Computed values

Br₉CdCs₃Ge₂ (#164) by r2SCAN+rVV10 -> energy of formation -1.3 eV/atom